formula; space group; theory; remark; result
GeC₂O₆; C222; PBE+U; doubtful; orientationally averaged effective hole mass (harmonic average) 2.198 m_e
PtAg₃; Cmmm; GGA-PBEsol; -; atomic volume 16.2 A^3/atom
Hf2SnO6; Immm; GGA-PBE; doubtful: it includes the strain energy of another functional's geometry; E_f -2.76 eV/atom
PtNiCu₆; P4/mmm; PET-OMat-S (machine-learned potential); -; minimum optical phonon frequency ω_min at the Γ point (imaginary modes negative) 101.5 cm^-1